Sr2TeI2 in P-3m1 was studied in PET-OMat-S+D3(BJ) (machine-learned potential), where its shear modulus (Hill average) equals 9.26 GPa, its Young's modulus (Hill average) equals 23.70 GPa, its elastic constant C11 equals 35.01 GPa, its elastic constant C12 equals 11.69 GPa, its elastic constant C13 equals 12.14 GPa and its elastic constant C33 equals 22.63 GPa.
Within PBEsol, K2PdO2 in Immm is found to have a shear modulus (Hill average) of 19.92 GPa, a Young's modulus (Hill average) of 53.95 GPa, a Poisson's ratio (Hill average) of 0.354, a longitudinal speed of sound in a polycrystal of 4.418 km/s and a transverse speed of sound in a polycrystal of 2.100 km/s.
Hg₂CdSeTe₂ in P3m1, No. 156 was studied in vdW-DF3-opt2, where its shear modulus (Hill average) equals 11.88 GPa, its Young's modulus (Hill average) equals 32.50 GPa, its elastic constant C11 equals 60.88 GPa, its elastic constant C12 equals 33.27 GPa, its elastic constant C13 equals 28.57 GPa and its elastic constant C33 equals 64.36 GPa.
Within PET-OMAD-S (machine-learned potential), Zr₃Bi₂As in Cmcm, No. 63 is found to have a shear modulus (Hill average) of 56.80 GPa, a Young's modulus (Hill average) of 143.4 GPa, a Poisson's ratio (Hill average) of 0.263, a longitudinal speed of sound in a polycrystal of 4.330 km/s, a transverse speed of sound in a polycrystal of 2.457 km/s and an elastic Debye temperature of 287.9 K.
Ca₂RuPtO₆ in C2/m, No. 12 was studied in PET-OMat-S (machine-learned potential), where its shear modulus (Hill average) equals 67.76 GPa, its Young's modulus (Hill average) equals 176.8 GPa, its Poisson's ratio (Hill average) equals 0.304, its longitudinal speed of sound in a polycrystal equals 5.977 km/s, its transverse speed of sound in a polycrystal equals 3.171 km/s and its elastic Debye temperature equals 465.6 K.
Within PET-MAD-S 1.6 (machine-learned potential), Sc₂NaInSe₄ in P2/m, No. 10 is found to have a shear modulus (Hill average) of 29.96 GPa, a Young's modulus (Hill average) of 72.20 GPa, a Poisson's ratio (Hill average) of 0.205, a longitudinal speed of sound in a polycrystal of 4.177 km/s, a transverse speed of sound in a polycrystal of 2.545 km/s and an elastic Debye temperature of 288.6 K.
YMn2Ga2 in I4/mmm was studied in MACE-MPA-0 (machine-learned potential) (remark: not the ground state), where its shear modulus (Hill average) equals 32.73 GPa, its Young's modulus (Hill average) equals 86.57 GPa, its elastic constant C11 equals 91.94 GPa, its elastic constant C12 equals 77.45 GPa, its elastic constant C13 equals 63.47 GPa and its elastic constant C33 equals 145.8 GPa.
Within PBEsol, LiLuPtGe in F4̄3m, No. 216 (constrained to the LiLuNiGe lattice) is found to have a shear modulus (Hill average) of 74.01 GPa, a Young's modulus (Hill average) of 196.6 GPa, an elastic constant C11 of 246.5 GPa, an elastic constant C12 of 163.2 GPa and an elastic constant C44 of 108.8 GPa.